{"formula": "sulvanite-type copper vanadium telluride", "xc": "PET-OMAD-S (machine-learned potential)", "bulk modulus [GPa]": 29}
{"formula": "rhombohedral ZnSb2S", "sg": "R3m", "xc": "PET-OMAD-S+D3(BJ) (machine-learned potential)", "bulk modulus [GPa]": 44}
{"formula": "WMoGa", "sg": "I4mm", "xc": "PET-OMat-S (machine-learned potential)", "bulk modulus [GPa]": 198}
{"formula": "TiPdPtGa", "sg": "F-43m", "xc": "HSE12s", "remark": "doubtful: the cell is unstable against strain in DFT", "bulk modulus [GPa]": 193}
{"formula": "trigonal ZrY2N3", "sg": "P-3m1", "xc": "HSE12s", "bulk modulus [GPa]": 211}
{"formula": "monoclinic ordered Ga0.5In0.5F2", "sg": "C2/c", "xc": "PBEsol", "bulk modulus [GPa]": 38}
{"formula": "rhombohedral Zn2PdBa", "sg": "R-3m", "xc": "HSE12s+SOC", "bulk modulus [GPa]": 46}
{"formula": "cubic Pt7Hf", "sg": "Fm-3m", "xc": "HSE06", "bulk modulus [GPa]": 257}
{"formula": "tetragonal TlLi2AsO4", "sg": "I-42m", "xc": "PBEsol", "bulk modulus [GPa]": 60}
{"formula": "tetragonal Ti2N2O", "sg": "I4/mmm", "xc": "PBEsol", "bulk modulus [GPa]": 180}
{"formula": "orthorhombic ordered K0.25Rb0.75ClF", "sg": "Amm2", "xc": "HSE03", "bulk modulus [GPa]": 19}
{"formula": "monoclinic Y6As2PSb3", "sg": "C2/m", "xc": "PBEsol", "bulk modulus [GPa]": 75}